Calculated properties

formula & symmetry & case & theory & superconducting critical temperature T$_c$ at a hole concentration of 0.1 per atom in r2SCAN [K] & r2SCAN-based critical temperature for superconductivity in anisotropic theory under p-type doping of 0.1 holes per atom [K] & electron-phonon coupling strength calculated with r2SCAN at a hole concentration of 0.1 per atom & logarithmic average frequency of the Eliashberg function α²F(ω) from r2SCAN with 0.1 doped holes per atom [meV] \\
\hline
AgZn2AlS4 & Pmn21 & carriers: holes, per-atom: 0.1 & r2SCAN meta-GGA & 1.2 & 1.4 & 0.51 & 10.1 \\